According to r2SCAN, Ga5N3As2 (No. 160) (external pressure of 7.5 GPa) has a volume strain ε_V of -5.686 %.
According to r2SCAN, MoN2 (No. 194) (external pressure of 10 GPa) has a volume strain ε_V of -2.767 %.
At the HSE06 level, LaAgCdSb2 (No. 156) (external pressure of 4 GPa) shows a volume strain ε_V of -6.117 %.
According to r2SCAN+D3(BJ), 1T-HfTe2 (external pressure of 1 GPa) has a volume strain ε_V of -3.624 %.
According to r2SCAN, Cd4Zn2Se5Te (No. 156) (external pressure of 1 GPa) has a volume strain ε_V of -1.841 %.
According to r2SCAN+D3(BJ), 2H-SnS2 (P-3m1) (at 1.5 GPa) has a volume strain ε_V of -4.470 %.
At the r2SCAN level, LaLuZrGa2 (I-4m2) (at 2 GPa) shows a volume strain ε_V of -2.695 %.
At the r2SCAN level, Ta4Nb4NiPd3 (I4mm) (at 1.5 GPa) shows a volume strain ε_V of -0.735 %.